Computed values

| compound | case | functional | remark | result |
|---|---|---|---|---|
| cleavage of the Si–Cl bond in Si(SiH3)3–Cl (a cluster model of halogen-etched silicon) by HF in aqueous solution | 6 further explicit waters, etchant at 1 mol/L, associative path | r2SCAN-D4/SMD//B3LYP-D4 | this method missed its lab check; no saddle was found, so a constrained structure stands in for it | Gibbs free energy of the first transition state (Si-F bond formation) relative to the separated reactants at 25 °C 29.5 kJ mol⁻¹; Gibbs free energy of TS2 (Si–Cl bond cleavage) relative to the separated reactants at 25 °C 8.3 kJ mol⁻¹ |
| aqueous cleavage of the Si-Si bond of SiH(OSiH3)(SiH3)-SiH3 (a cluster model of silicon's native oxide) by OH⁻ with N(CH3)4⁺ | 3 further explicit waters, etchant at 1 mol/L, its parts already together, associative path | r2SCAN-D4/SMD//B3LYP-D4 | this method missed its lab check; in ωB97M-V/SMD it lies below a neighboring minimum, so is no barrier from that side | free energy of TS1 (Si–O formation with H transfer) relative to the isolated reactants at 25 °C 23.7 kJ mol⁻¹; free energy of the third activated complex (H transfer) relative to the sum of the individual reactant free energies at 25 °C -10.5 kJ mol⁻¹ |